Calculated properties

formula; symmetry; system; theory; magnetic ions' share of the states at the poorer edge of the gap by DMFT, taken as 0 if there is no gap or a wide band sets it [%]
PtFe₇; Im3̄m; double counting: fixed, kelvin: 1200; PBEsol+DMFT at 1200 K with a fixed double counting; 0.0
PtNi₅Co; Cm; double counting: fixed, kelvin: 600; PBEsol+DMFT at 600 K with a fixed double counting; 0.0